{"compound": "In8PAs6Sb", "space_group": "Fmm2", "system": "neutral Sb-on-As antisite (site 2 of 2), 32-atom cell", "method": "SOGGA11-X", "theoretical widest gap near the Fermi level [eV]": 1.992, "theoretical gap between filled and empty levels [eV]": 1.992}
{"compound": "LaAuAsH", "space_group": "P3m1", "system": "Ge-for-As substitution, sublattice concentration 1/8", "method": "r2SCAN+SOC", "theoretical widest gap near the Fermi level [eV]": 0.246, "theoretical gap between filled and empty levels [eV]": 0.000}
{"compound": "ordered Ge₀.₂Si₀.₈O₂", "space_group": "F222", "system": "neutral O vacancy (site 1 of 3), periodic cell with 30 atoms", "method": "GW (G0W0@r2SCAN)", "theoretical widest gap near the Fermi level [eV]": 7.852, "theoretical gap between filled and empty levels [eV]": 7.852}
{"compound": "Al₆PAs₃Sb₂", "space_group": "Pm", "method": "r2SCANh", "theoretical widest gap near the Fermi level [eV]": 1.593, "theoretical gap between filled and empty levels [eV]": 1.593}